Computed values

| compound | space group | system | method | result |
|---|---|---|---|---|
| rhombohedral Ti4WC2N3 | R3m | - | DFT (LDA) | DOS within ~0.2 eV of EF 0.420 states/eV per atom |
| tetragonal BiPb2NbO6 | P4/mmm | - | DFT-PBE | DOS within ~0.2 eV of EF 0.193 states/eV per atom |
| CdHgBiCl | P3m1 | at 0.5 GPa | optB86b-vdW | DOS within ~0.2 eV of EF 0.271 states/eV per atom |
| hexagonal BP (boron phosphide) | P6_3/mmc | - | WC | DOS within ~0.2 eV of EF 0.271 states/eV per atom; avg. Fermi velocity vF 10.47 10⁵ m/s; E − EZB 1146 meV/atom |
| rhombohedral ordered Li3Cd0.5Zn0.5 | R-3m | - | DFT (LDA) | DOS within ~0.2 eV of EF 0.440 states/eV per atom |
| rock-salt indium phosphide | Fm-3m | - | DFT-r2SCAN | DOS within ~0.2 eV of EF 0.492 states/eV per atom |
| hexagonal AgAl | P6_3/mmc | - | DFT (LDA) | DOS within ~0.2 eV of EF 0.298 states/eV per atom; avg. Fermi velocity vF 9.114 10⁵ m/s |
| trigonal AuYO2 | P3m1 | in the unit cell of AuBiO2 | DFT-PBEsol | DOS within ~0.2 eV of EF 0.338 states/eV per atom; avg. Fermi velocity vF 2.179 10⁵ m/s |